First-principles data

compound & space group & case & theory & calculated energy band gap [eV] & measured \\
\hline
RbLiNa$_2$SeS & Imm2 & - & HSE06 & 2.73 & - \\
A15 tungsten & - & under biaxial strain of +1.2% in the (110) plane & HSE06 & 0.00 & unstrained W (β, Pm-3n): band gap = 0 eV (a metal, no gap) \\